Calculated properties

formula & space group & theory & average volume per atom [Å³/atom] \\
\hline
ordered In$_{0.25}$Al$_{0.75}$As & R3m, rhombohedral & GFN1-xTB (tight binding) & 22.7 \\